Simulation summary

ordered In0.75Al0.25As in P-43m, no. 215, Sn substitutional on As, an ordered alloy by DD-RSH-CAM -> d_min(Sn–Al), q = -1 2.59 angstrom, Sn dopant offset from the lattice site at q = -1 0.05 angstrom
zinc-blende AlP in F-43m, no. 216, Sn substitutional on P by hybrid DFT (HSE06) -> d_min(Sn–Al), q = +2 2.59 angstrom, Sn dopant offset from the lattice site at q = +2 0.23 angstrom, d_min(Sn–Al), q = +1 2.58 angstrom, Sn dopant offset from the lattice site at q = +1 0.10 angstrom